Simulation summary

SrVBi2 (I4/mmm, No. 139), (001) biaxial strain, ε = -0.5% by PBEsol -> strain along the (001) plane normal 0.572 %